First-principles data

Formula  Space group  System  Method  Remark  Result
Al$_{3}$GaN$_{4}$  P6$_{3}$mc, hexagonal  -  LDA  doubtful: it includes the strain energy of another functional's geometry  E$_{mix}$ (ref. AlN and GaN, both P63mc) 2.308 meV per atom
LaInO3  P63/mmc  at 8 GPa  r2SCAN  -  (V − V$_{0}$)/V$_{0}$ -4.954 %